Calculated properties

formula & case & method & remark & result \\
\hline
Cl:Si(001)-2×1 & reaction BH3(g) + Cl* → BH2* + HCl(g) (exchange with a surface group; the two bonds swap partners) at a surface Si atom, 2.36 nm² cell & transition-state theory on RPBE//r²SCAN+rVV10 & not checked against measurements & log10 of the reaction rate per free site (s⁻¹) from the gas phase at 1 Torr and 400 °C -13.7; log10 of the reaction rate per free site (s⁻¹) from the gas phase at 1 Torr and 600 °C -9.9; log10 of the reaction rate per free site (s⁻¹) from the gas phase at 1 Torr and 800 °C -7.4; log10 of the reaction rate per free site (s⁻¹) from the gas phase at 1 Torr and 1000 °C -5.7 \\
amorphous HfO₂ surface with an F coverage of 6.7 nm⁻² & ligand transfer F* + SiHCl(CH3)2 → H* + SiFCl(CH3)2, which hands H to a top Hf atom (originally bonded to 5 F and 1 O), 1.19 nm² cell & transition-state theory on RPBE//r²SCAN+rVV10 & r2SCAN+rVV10 missed its lab check on barriers; a higher saddle may lie on the way; one patch of a glass that a learned potential made; the barrier may be largely the molecule's release from another site; the products lie above the transition state; the surface is metastable, as it has a lower form; this method's largest rise lies between other states & log10 of the reaction rate per free site (s⁻¹) from the gas at 1 Torr and 150 °C -14.3; log10 of the reaction rate per free site (s⁻¹) from the gas at 1 Torr and 250 °C -11.6; log10 of the reaction rate per free site (s⁻¹) from the gas at 1 Torr and 350 °C -9.7 \\
clean Si(001) 2×1 & reaction GeH4(g) → GeH3* + H* (dissociative adsorption; GeH3 goes to the Ge atom and H to the Si atom) at neighbouring atoms of two dimers in one row (bare Si and bare Ge), 2.36 nm² cell & transition-state theory on r²SCAN+rVV10 & this method missed its lab check on barriers; a state with two lone dangling bonds may have a lower, spin-polarized form & log10 of the reaction rate per free site in s⁻¹ from the gas at 1 Torr and 400 °C 2.1; log10 of the reaction rate per free site in s⁻¹ from the gas at 1 Torr and 600 °C 2.3; log10 of the reaction rate per free site in s⁻¹ from the gas at 1 Torr and 800 °C 2.5; log10 of the reaction rate per free site in s⁻¹ from the gas at 1 Torr and 1000 °C 2.7; log10(k/s⁻¹) from the adsorbed state at 400 °C 8.8; log10(k/s⁻¹) from the adsorbed state at 600 °C 9.6 \\
β-Si₃N₄(0001) passivated by 6.0 NH₂ and 6.0 NH per nm² & etch step (*N)Si(OH)3 + HF(g) → *NH + SiF(OH)3(g) (HF breaking the last Si-N back bond; once the site has reacted with 2 H2O), 1.50 nm² cell & transition-state theory on ωB97M-V//r²SCAN+rVV10 with a CCSD(T) cluster correction & r2SCAN+rVV10 missed its lab check on barriers; a higher saddle may lie on the way; a lower path may exist & log10 of the reaction rate per free site (s⁻¹) from the gas at 1 Torr and 250 °C -4.0; log10 of the reaction rate per free site (s⁻¹) from the gas at 1 Torr and 600 °C -1.4; log10(k/s⁻¹) from the adsorbed state at 25 °C -10.0; log10(k/s⁻¹) from the adsorbed state at 250 °C -0.1; log10(k/s⁻¹) from the adsorbed state at 600 °C 5.1 \\
clean germanium (100) surface with buckled Ge-Ge dimers and p(2×2) periodicity & etch step CHF3(g) → CHF2 (on 1 Ge) + F (on 1 Ge) (CHF3 breaking its C-F bond), 1.28 nm² cell & transition-state theory on r²SCAN+rVV10 & not checked against measurements & log10 of the reaction rate per free site (s⁻¹) from the gas at 1 Torr and 25 °C -10.6; log10 of the reaction rate per free site (s⁻¹) from the gas at 1 Torr and 250 °C -5.2; log10 of the reaction rate per free site (s⁻¹) from the gas at 1 Torr and 600 °C -2.1; log10(k/s⁻¹) from the adsorbed state at 25 °C -4.1; log10(k/s⁻¹) from the adsorbed state at 250 °C 2.7; log10(k/s⁻¹) from the adsorbed state at 600 °C 6.4 \\
hydroxylated α-cristobalite SiO₂(101) with 4.9 single silanols per nm² & etch step (*O)3SiF + HF(g) → (*O)2SiF2 + *OH (HF breaking the Si-O back bond), 1.63 nm² cell & transition-state theory on ωB97M-V//r²SCAN+rVV10 & r2SCAN+rVV10 missed its lab check on barriers & log10 of the reaction rate per free site (s⁻¹) from the gas at 1 Torr and 25 °C -13.8; log10 of the reaction rate per free site (s⁻¹) from the gas at 1 Torr and 250 °C -6.8; log10 of the reaction rate per free site (s⁻¹) from the gas at 1 Torr and 600 °C -3.1; log10(k/s⁻¹) from the adsorbed state at 25 °C -13.5; log10(k/s⁻¹) from the adsorbed state at 250 °C -2.5; log10(k/s⁻¹) from the adsorbed state at 600 °C 3.4 \\
4H-polytype SiC, (0001) surface with bilayer steps, remaining dangling bonds terminated by H & reaction CH3Cl(g) → CH3* + Cl* (dissociative adsorption; CH3 goes to the C atom and Cl to the Si atom) at an atom of a step's edge and a top atom bonded to it (bare C and bare Si), 2.62 nm² cell & transition-state theory on rev-vdW-DF2//r²SCAN+rVV10 & r2SCAN+rVV10 missed its lab check on barriers & log10 of the reaction rate per free site in s⁻¹ from the gas at 1 Torr and 1100 °C 3.7; log10 of the reaction rate per free site in s⁻¹ from the gas at 1 Torr and 1350 °C 3.8; log10 of the reaction rate per free site in s⁻¹ from the gas at 1 Torr and 1600 °C 3.9; log10(k/s⁻¹) from the adsorbed state at 1100 °C 11.5; log10(k/s⁻¹) from the adsorbed state at 1350 °C 11.9; log10(k/s⁻¹) from the adsorbed state at 1600 °C 12.2 \\
otherwise H-terminated GaN(0001) & reaction GaCl3(g) + NH2* → NH(GaCl2)* + HCl(g) (exchange with a surface group; the two bonds swap partners) at a surface Ga atom, H on three top atoms in four, a neighbouring Ga bears H, 1.05 nm² cell & transition-state theory on rev-vdW-DF2//r²SCAN+rVV10 & not checked against measurements; the products lie above the transition state; the surface rearranged as it relaxed & log10 of the reaction rate per free site in s⁻¹ from the gas at 1 Torr and 900 °C 4.1; log10 of the reaction rate per free site in s⁻¹ from the gas at 1 Torr and 1100 °C 3.8; log10(k/s⁻¹) from the adsorbed state at 700 °C 5.3; log10(k/s⁻¹) from the adsorbed state at 900 °C 6.7; log10(k/s⁻¹) from the adsorbed state at 1100 °C 7.7 \\